{"formula": "tetragonal Ga2 Ir3 Zn1", "sg": "P4/mmm", "xc": "r²SCAN", "bulk resistivity × MFP, c direction [10⁻¹⁶ Ω m²]": 16.94}
{"formula": "Mg2YSi2", "sg": "I4/mmm", "xc": "GGA-PBEsol", "bulk resistivity × MFP, c direction [10⁻¹⁶ Ω m²]": 10.71}